Computed values

[ωB97M(2) with measured sublimation enthalpies] reaction IrCp(CO)2(g) + 15/2 H2(g) → Ir(s) + 2 CO(g) + 5 CH4(g) (remark: the same calculation in ωB97M-V missed its lab check): reaction enthalpy at 298 K = -3.95 eV
[PW6B95-D3(BJ)//ωB97X-D3(BJ)] formation of [IrH(CH3O)(acac)(CO)2] by gas-phase oxidative addition of CH3OH to [Ir(acac)(CO)2], acac: acetylacetonate (remark: the same calculation in ωB97M-V missed its lab check on transition metals' reaction enthalpies): reaction enthalpy at 298 K = 47.7 kJ/mol
[RPBE//r2SCAN+rVV10] fluorinated rutile SnO2(110), with 4.7 terminal F and 4.7 bridging F per nm², after replacing 2.3 O per nm² by 2 F each, reaction O(surface) + F2(g) → 2 F(surface) + 1/2 O2(g), 1.29 nm² cell (remark: not checked against measurements; a rebuilt layer, which a real surface needn't reach; sensitive to the slab's thickness): mean reaction energy (from zero up to this coverage) = -3.28 eV
[r2SCAN] In-site-doped InP (F-43m) with 7.3×10²⁰ Si atoms per cm³ (3.7% of that sublattice), periodic array of neutral dopants, at the undoped r2SCAN+rVV10 lattice, no spin-orbit coupling (remark: not checked against measurements): number of free electrons per dopant = 1
[HSE06 + Boltzmann transport with a constant relaxation time] LaAu [Pnma], r2SCAN structure, axes b < c < a (remark: the same calculation in r2SCAN missed its lab check on Hall coefficients for a constant mean free path; a component's sign depends on the scattering that is assumed): ordinary weak-field Hall coefficient at 295 K (negative if electron-like) (field along a) = 2.73 ×10⁻¹⁰ m³/C, ordinary weak-field Hall coefficient at 295 K (negative if electron-like) (field along b) = -5.51 ×10⁻¹⁰ m³/C, ordinary weak-field Hall coefficient at 295 K (negative if electron-like) (field along c) = -9.59 ×10⁻¹⁰ m³/C, ordinary weak-field Hall coefficient at 295 K (negative if electron-like) (averaged over directions) = -4.12 ×10⁻¹⁰ m³/C
[RPBE ΔSCF on r2SCAN+rVV10 geometries] clean (0001) surface of ruthenium, Ru atom (in C8H10O2Ru; bonded to 6 C, and to 2 Ru of the surface) of the adsorbed product of the step Ru(dmbd)(CO)3 → Ru(dmbd)(CO)2* + CO* (dmbd = 2,3-dimethylbutadiene), coverage 0.99 per nm² (remark: not checked against measurements; the product may have lower forms; less sure for a transition metal in a compound): core-level Ru 3d5/2 binding-energy shift (relative to Ru bonded to 7 C in gaseous Ru(dmbd)(CO)3, after adding the adsorbate-free surface's work function) = -2.26 eV
[r2SCAN+rVV10] α-quartz SiO2(10-10) with 7.6 vicinal silanols per nm², etch step (*O)3Si(OH) + HF(g) + HF(g) → (*O)3SiF + HF(g) + H2O(g) (HF replacing OH, with a second HF as the proton's relay), 1.31 nm² cell (remark: this method missed its lab check on barriers): activation barrier (from the adsorbed state) = 0.94 eV, transition-state energy (relative to the separated reactants) = -0.23 eV, reverse barrier (from the adsorbed products) = 0.83 eV, overall barrier (largest rise from any state to a later one, desorption included) = 1.20 eV
[r2SCAN ΔSCF on r2SCAN+rVV10 geometries] bare (110) face of RuAl, C atom (bonded to 3 H and Si) of intact adsorbed SiMeCl3, coverage 1.00 per nm² (remark: its lab check passed, but had no case like this; at best metastable, as a reacted form is lower): core-level C 1s binding energy (from the Fermi level, calibrated to one measured line) = 285.03 eV
[PBE0-D3(BJ)/SMD//B3LYP-D4 with 12 explicit outer waters] binding of F⁻ to [CoF2(H2O)4] in water to give [CoF3(H2O)3]⁻ and H2O (remark: the same calculation in ωB97M-V/SMD missed its lab check; the method's mean absolute error on like measurements is 2.2 log units): log10 of the binding constant at 25 °C = 1.5
[LAK on r2SCAN geometries] amorphous indium-gallium oxide (3:1 In:Ga), In atom (bonded to 6 O; 2.46 Å from the defect) at interstitial H (charge -1; as H on metal; nearest metals In at 1.8 Å, In at 2.2 Å, In at 2.5 Å, In at 3.0 Å and In at 3.1 Å) (remark: such values missed their lab check, which had only other elements; a learned potential made the glass; usually not the lowest form at this charge): quadrupole coupling C_Q of ¹¹⁵In = -185 MHz
[r2SCAN] TiSi (titanium monosilicide) [No. 62], free-standing 0.85 nm diameter [010] nanowire, 14 atoms per repeat, as Ti7Si7 (remark: magnetic here, unlike the bulk, perhaps spuriously): density of states at the Fermi level = 0.612 states/(eV atom)
[HSE06] trigonal tellurium, Si_Te center (remark: a further charge may be stable; this method missed its lab check): highest stable charge = 0.00 e, lowest stable charge = -2 e
[scalar-relativistic r2SCAN] V–Cr pair (neutral atoms, isolated), lowest electronic state found, the interaction energy over the bare nuclei's repulsion (remark: not checked against measurements; r2SCAN's free V atom has a configuration that isn't the lowest in CCSD(T)): screening function (0.8 Å apart) = 0.0152, screening function (0.9 Å apart) = 0.00964, screening function (1 Å apart) = 0.00602, screening function (1.1 Å apart) = 0.00356, screening function (1.2 Å apart) = 0.00190, screening function (1.3 Å apart) = 0.000863
[LAK on r2SCAN geometries] a-In–Ga–Zn–O with cation ratio In:Ga:Zn = 1:4:1, In atom (neighbours O at 2.03, 2.08, 2.11, 2.13 and 2.16 Å; nearest metal Ga at 2.85 Å; 4.74 Å from the defect) at an O vacancy holding one H (charge 0; as H on metal; the missing O was bonded to 1 In, 1 Ga and 1 Zn; nearest metals Ga at 1.7 Å, In at 1.8 Å, Zn at 2.1 Å, Ga at 3.5 Å and Zn at 3.6 Å) (remark: not checked against measurements; a learned potential made the glass; it may ionize in a larger cell; the isotropic part lacks core polarization; this form is never the stable one in HSE06): isotropic ¹¹⁵In hyperfine coupling = 80.5 MHz, principal ¹¹⁵In hyperfine value (smallest in size) = 77.6 MHz, principal ¹¹⁵In hyperfine value (middle in size) = 78.1 MHz, principal ¹¹⁵In hyperfine value (largest in size) = 85.8 MHz
[HSE06 + one-dimensional multiphonon theory] diamond cubic Si [Fd-3m], interstitial Tc, net spin 1 μB at charge 0 and 2 μB at charge -1 (remark: other routes probably dominate; such values missed their lab check badly, and real capture can be far faster): direct multiphonon capture cross-section at 300 K (electron capture at charge 0) = 9e-18 cm², direct multiphonon capture cross-section at 150 K (electron capture at charge 0) = 3.9e-18 cm², direct multiphonon capture cross-section at 450 K (electron capture at charge 0) = 1.9e-17 cm², direct multiphonon capture coefficient at 300 K (electron capture at charge 0) = 1.9e-10 cm³/s, activation energy of the capture cross-section near 300 K (electron capture at charge 0) = 0.04 eV
[ωB97M(2) with measured sublimation enthalpies] reaction Mo(PhMe)2(g) + 14 H2O(g) → Mo(s) + 14 CO(g) + 22 H2(g) (remark: the same calculation in ωB97M-V missed its lab check): reaction enthalpy at 298 K = 16.93 eV